First-principles data

## LiF(100), ligand transfer F* + SiFCl3 → Cl* + SiF2Cl2, which hands Cl to a top Li atom (originally bonded to 5 F), cell area 1.18 nm²
transition-state theory on RPBE//r²SCAN+rVV10 results
remark: r2SCAN+rVV10 missed its lab check on barriers; a lower path may exist; the saddle may be that of another motion
log10 of the rate of crossing the barrier in s⁻¹ (from the gas at 1 Torr, per free site, 150 °C): -14.1
log10 of the rate of crossing the barrier in s⁻¹ (from the gas at 1 Torr, per free site, 250 °C): -11.3
log10 of the rate of crossing the barrier in s⁻¹ (from the gas at 1 Torr, per free site, 350 °C): -9.3

## reaction Hf(MeCp)2(NH)* → Hf(MeCp)2N* + H* on Hf/N-terminated HfN(100)
harmonic transition-state theory on rev-vdW-DF2 results
remark: this method missed its lab check on barriers; an adsorbate's ring lies on the surface, and has nearly left its metal
log10 of the forward rate constant in s⁻¹ (200 °C): -4.3
log10 of the forward rate constant in s⁻¹ (300 °C): -1.3
log10 of the forward rate constant in s⁻¹ (400 °C): 0.9
log10 of the backward rate constant in s⁻¹ (300 °C, per site at unit coverages): -0.1

## diamond-cubic Ge (Fd-3m), Sb–H complex (Sb(Ge)–H(i)), at the measured lattice, charge 0, atom: Sb with 4 Ge at 2.62 to 3.03 Å, part of the defect
r²SCAN ΔSCF results
remark: such values missed their lab check, which had only other elements; one k-point can split like atoms by about 0.3 eV
core-level Sb 3d binding-energy shift (relative to Sb on Ge's site at charge +1): -0.80 eV
initial-state part of the Sb 3d shift (relative to Sb on Ge's site at charge +1): -0.81 eV
final-state (screening) part of the Sb 3d shift (relative to Sb on Ge's site at charge +1): 0.01 eV

## zinc-blende GaAs (F-43m), Si on Ga's site next to interstitial H, charge +1, spin 1/2, about C3v symmetry, nucleus: Ga with 4 As at 2.44 to 2.46 Å, 6.8 Å from the atom with the most spin, mean of 3 alike
r²SCAN on HSE06 geometries results
remark: this charge is never the stable one; the isotropic part lacks core polarization; in a test radical the isotropic part was over 25% off the all-electron value
isotropic ⁶⁹Ga hyperfine coupling a: 30.9 MHz
axial ⁶⁹Ga hyperfine coupling b (A∥ = a + 2b): 1.83 MHz